| compound | case | functional | remark | sum of the two in-plane components of the infrared intensity per cell [km/mol] |
|---|---|---|---|---|
| α-cristobalite SiO₂(101) surface with 4.9 single silanol groups per nm² | band of the O-H stretch of weakly hydrogen-bonded OH bonded to Si and Zn (one mode per cell) at the reacting site before the step Zn-O-H* + HfCl4 → Zn-O-HfCl3* + HCl (earlier: ZnMe2 binds at O-H and loses Me as CH4, then H2O replaces the grafted group's Me with OH, releasing CH4), cell area 1.6 nm² | DFT (PBEsol) | not checked against measurements; rough, from few k-points | 590 |